Calculated properties

Task: estimate the PBEsol+SOC result for CaPtAs [P-6m2].
Answer: volume 20.8 Å³/atom

Task: estimate the GGA-PBEsol result for CaLa$_{3}$Cd$_{4}$Si$_{4}$ [No. 12].
Answer: volume 23.8 Å³/atom

Task: estimate the SCAN result for LuTa$_{2}$Ge$_{2}$ [No. 139].
Answer: D(E) averaged from about 0.2 eV below to about 0.2 eV above E$_{F}$ 0.251 states/eV per atom

Task: estimate the r²SCAN result for ZrTi$_{3}$N$_{2}$ [No. 74] (under 8 GPa).
Answer: lattice parameter along the a axis 6.124 angstrom, lattice parameter b 6.907 angstrom, c-axis lattice parameter 7.253 angstrom, mass density 5.691 g/cm³, average nearest-neighbour interatomic distance 2.076 angstrom and minimum distance from Zr to its nearest neighbors 2.164 angstrom

Q: What does HSE give for SnGe$_{2}$Si$_{2}$ [No. 8]?
A: The conduction-band effective mass is 0.23 mₑ.

Task: estimate the HSE result for Pb$_{3}$Sn$_{2}$SeTe$_{4}$ [No. 107] (-1.2% axial strain in the [100] direction).
Answer: theoretical lowest direct band-gap energy E$_{dir}$ 0.531 eV, strain energy 0.789 meV atom⁻¹ and longitudinal stress in uniaxial tension (+) or compression (−) -0.647 GPa

Q: What does r²SCAN give for ZrCoNiSi2 [I-4m2] (+2% uniaxial strain along [001])?
A: The softest optical mode frequency at q = 0 (negative if unstable) is 163.7 cm-1.

Task: estimate the LDA result for Cu2ZrP2 [P-3m1].
Answer: D(E) averaged from about 0.2 eV below to about 0.2 eV above E$_{F}$ 0.141 states/eV per atom